Calculated properties

Q: What does PBEsol on HSE06 geometries give for an N vacancy (charge +1; 2.2 Å into the amorphous Si3N4 from the interface; nearest its centre are Si at 1.5 Å, Si at 1.7 Å and Si at 2.2 Å) in a stack of Si3N4 film on the Si(111) substrate (remark: atoms' shifts narrowly missed their lab check; one small model of the interface)?
A: The initial-state Si 2p binding energy shift due to the defect, for a single atom 1.5 Å from the defect centre is 0.41 eV, the initial-state Si 2p binding energy shift due to the defect, for a single atom 1.7 Å from the defect centre is 0.42 eV, the initial-state Si 2p binding energy shift due to the defect, for a single atom 2.2 Å from the defect centre is 1.15 eV, the defect-induced ΔEB(N 1s) (initial state, averaged over 2 atoms 2.6 Å from the defect center) is 0.51 eV, the initial-state N 1s binding-energy shift caused by the defect (mean over 2 atoms 2.8 Å from the defect's centre, the 5th highest in value of 5 sorts there) is 0.35 eV and the initial-state N 1s binding-energy shift caused by the defect (one atom 2.8 Å from the defect's centre, the 4th highest in value of 5 sorts there) is 0.44 eV.